Simulation summary

Task: estimate the GGA-PBEsol result for Ba3HfPb2O9 (P4/mmm, no. 123).
Answer: volume per atom 15.2 A^3/atom

Q: What does DFT-LDA give for Mg5S4Se (R3m)?
A: The calculated bandgap energy is 2.68 eV.

Q: What does TPSS give for GePb2C2 (R3m, no. 160)?
A: The electronic density of states near the Fermi level (within about 0.2 eV) is 0.278 states/eV per atom.

Q: What does GGA-PBE give for HgZn3S4 (P3m1, no. 156) (-0.75% (0001) biaxial strain) (remark: doubtful)?
A: The mean electronic dielectric constant ε_∞ is 6.885 and the n_avg (long-wavelength limit, mean over directions) is 2.624.